Calculated properties

With AM05, we obtain for GaSb4P2As3 in I-4m2 a formation enthalpy of 0.20 eV per atom.
Calculations on In2Al3N5 in R-3m with DFT-r2SCAN yield a formation enthalpy of -0.69 eV per atom.